DFT results

Calculations on Ge at the symmetric Σ7 [-111] tilt grain boundary on the (321) plane in bcc Mo (most energetically favourable site, 1 impurity atom per 0.93 nm²) with r²SCAN yield a minimum Ge-Mo distance from the solute of 2.54 angstrom, a Q_Bader(Ge solute) of -0.67 e and a Ge solute Voronoi volume of 15.3 Å³.